We ran RPBE on Ni diffusion along the Σ5 (210)[001] symmetric tilt grain boundary in fcc Al (remark: the same calculation in r2SCAN missed its lab check) and found that its migration energy of the Ni–vacancy pair on Al sites along [001] is 0.79 eV, its migration energy of the Ni–vacancy pair on Al sites along [1-20] is 0.93 eV, its migration energy of the Ni interstitial or interstitialcy along [001] is 0.95 eV and its migration energy of the Ni interstitial or interstitialcy along [1-20] is 1.04 eV.